1. Al₃Ta(110) slab with one Sc atom substituted at the Ta site 1.3 Å below its Al-terminated surface: RPBE on rescaled rev-vdW-DF2 geometries (remark: the same calculation in rev-vdW-DF2 missed its lab check on pure metals) energy to replace one tantalum atom with scandium using the elemental solids as reservoirs -0.21 eV, E_seg (vs. equivalent site 4.0 Å deep, negative when this site is preferred) -0.18 eV
2. clean GaAs(111)B-2×2, reaction SiH4(g) → SiH3* + H* (dissociative adsorption) at two atoms of one trimer (bare As and bare As), 1.66 nm² cell: HSE06-D3(BJ)//r2SCAN+rVV10 (remark: not checked against measurements) ΔE_ads before reaction (negative if bound) -0.39 eV
3. V_C near the SiO₂/4H-SiC(11̄00) interface, 5.6 Å into the 4H-SiC from interface 2, at a site bonded to 4 Si, Fermi level at the VBM of 4H-SiC, against graphite: HISS (remark: one site in one model; not checked against measurements) E_form(q = +2) 1.43 eV, E_form(q = +1) 3.33 eV, E_form(q = 0) 5.41 eV, E_form(q = -1) 8.41 eV, E_form(q = -2) 11.62 eV
4. reaction Cu(Me-amd)* → Cu* + Me-amd* on Al/Cu-terminated η2-CuAl(001) (axes b < c < a), Me-amd: N,N'-dimethylacetamidinate: harmonic transition-state theory on r2SCAN+rVV10//rev-vdW-DF2 (remark: the same calculation in rev-vdW-DF2 missed its lab check on barriers) log10(kf/s⁻¹) at 200 °C 5.6, log10(kf/s⁻¹) at 300 °C 6.8, log10(kf/s⁻¹) at 400 °C 7.7, log10 of the backward rate constant in site⁻¹ s⁻¹ at 300 °C and unit coverages 5.6, log10 of the reaction probability per incident gas molecule at 300 °C 0.0